gaseous Sn(OAc)2⁺, doublet, cation of: bis(acetato)tin by ωB97X-D3(BJ) => smallest tin–oxygen internuclear separation (central atom to ligand) 2.086 angstrom, maximum Sn–O distance (central atom to ligand) 2.147 angstrom, smallest ∠(O–Sn–O) 62 °, maximum O-Sn-O angle 147 °
gaseous Sn(OH)(dmamp)⁺, doublet, cation of: (1-dimethylamino-2-methyl-2-propoxo)(hydroxo)tin by ωB97X-D3(BJ) => smallest tin–oxygen internuclear separation (central atom to ligand) 1.943 angstrom, maximum Sn–O distance (central atom to ligand) 1.953 angstrom, Sn–N distance 2.225 angstrom, narrowest N–Sn–O angle 85 °, widest angle at tin between Sn–N and Sn–O bonds 99 °, O–Sn–O angle 111 °